PBEsol on HSE06 bands + SOC gives cristobalite-type boron phosphate (at 8 gigapascals) (remark: doubtful) an electron mobility at 300 K (along c) of 215.6 cm²/(V s).
PBEsol on HSE06 bands + SOC gives AlBP2 [P-4m2] (remark: doubtful) an electron mobility at 300 K (along c) of 307.1 cm²/(V s) and a hole mobility at 300 K (along c) of 387.1 cm²/(V s).